Computed values

compound  symmetry  system  functional  result
Al₃BaMg  I-4m2, No. 119  under uniaxial strain of +1% in the [100] direction  PBEsol+D3(BJ)  density of states N(E) averaged over approximately EF ± 0.2 eV 0.353 states/eV per atom; energy relative to the unstrained structure 0.594 meV atom⁻¹; longitudinal stress in uniaxial tension (+) or compression (−) 0.763 GPa
θ-NTa  -  (10-10) plane strained biaxially by +1.5%, remaining dimensions unchanged  MS-B86bl  density of states N(E) averaged over approximately EF ± 0.2 eV 0.030 states/eV per atom; energy relative to the unstrained structure 12.86 meV atom⁻¹; average in-plane stress (σxx + σyy)/2 (tensile > 0) 12.47 GPa